Computed values

When the (11-20) surface of Mg3SSeTe in P3m1 (6.4 Å film) is calculated with HSE06@PBE, the computed band gap is 3.1 eV.
We ran HSE on Sb4Se3Te3 in No. 2 (remark: doubtful: the step to a band edge, which was taken from another method's bands, may not hold here) and found that its computed band gap is 0.0 eV. When Sb2Se1.5Te1.5 (alloy) is measured, the optical gap is 0.09 eV (optical properties).